{"compound": "SrCoGa5", "space_group": "No. 123", "system": "Ge_{Ga} center (12-fold site), 1 in every 20 substituted", "method": "DFT (PBEsol)", "density of states within about 0.4 eV of the Fermi energy [states/eV per atom]": 0.389}
{"compound": "Zr2Nb3Fe", "space_group": "No. 166", "system": "Ta_{Nb} center, 1 in every 12 substituted", "method": "HSE12s", "density of states within about 0.4 eV of the Fermi energy [states/eV per atom]": 0.643}
{"compound": "TiTaCr4", "space_group": "No. 216", "system": "v_{Cr}⁰ center, supercell size: 24 atoms", "method": "HSE06 hybrid DFT", "density of states within about 0.4 eV of the Fermi energy [states/eV per atom]": 0.522}
{"compound": "TiNb3C3", "space_group": "No. 160", "system": "v_{Ti}⁰ center, supercell size: 28 atoms", "method": "HISS", "density of states within about 0.4 eV of the Fermi energy [states/eV per atom]": 0.357}
{"compound": "FeRh3Al2", "space_group": "P4/mmm", "system": "Mn substituting for Fe, 1 in 4", "method": "r2SCAN meta-GGA", "density of states within about 0.4 eV of the Fermi energy [states/eV per atom]": 0.324, "spin polarisation of the electronic states near the Fermi level [%]": -32.19, "total spin magnetic moment of the cell [Bohr magnetons]": 18.16, "maximum site-projected spin moment [Bohr magnetons]": 4.055}
{"compound": "Fe4AlSi3", "space_group": "P4/mmm", "method": "DFT-LDA", "density of states within about 0.4 eV of the Fermi energy [states/eV per atom]": 0.535}
{"compound": "MoPt3", "space_group": "No. 123", "system": "Re_{Mo} center, 1 in every 9 substituted", "method": "optB88-vdW", "density of states within about 0.4 eV of the Fermi energy [states/eV per atom]": 0.818}
{"compound": "Ir3PtAl4", "space_group": "No. 47", "method": "MS-PBEl", "density of states within about 0.4 eV of the Fermi energy [states/eV per atom]": 0.239}